DFT results

cubic NpCs₂Br₆ [Fm-3m] was studied in PBEsol+U, where its largest atomic spin magnetic moment equals 3.435 μB.
Within DFT-LDA, H2MnPCO6 [C2/m] is found to have a largest atomic spin magnetic moment of 4.826 μB.
triclinic AlTiBr₂Cl₄ [P-1] was studied in r²SCAN, where its largest atomic spin magnetic moment equals 0.883 μB.
Within r²SCAN, the (100) face of tetragonal MnMg₃O₄ [I4/mmm] (film thickness 6.4 Å) (remark: not the ground state) is found to have a largest atomic spin magnetic moment of 4.316 μB.
Within r²SCAN, trigonal manganese(II) fluorosulfate [P-3] is found to have a largest atomic spin magnetic moment of 4.439 μB.
Within LDA+U, the (100) surface of CsGdTe4 [P4/nbm] (13.5 Å film) is found to have a largest atomic spin magnetic moment of 6.920 μB.
Within HSE, a Mo_La[0] center in monoclinic MoLa₂O₆ [P2₁/c] (supercell of 36 atoms) (remark: doubtful: two programs disagree under PBEsol) is found to have a largest atomic spin magnetic moment of 1.851 μB.
Cr2Ag2SbS6 [C2/m] was studied in HISS, where its largest atomic spin magnetic moment equals 2.933 μB.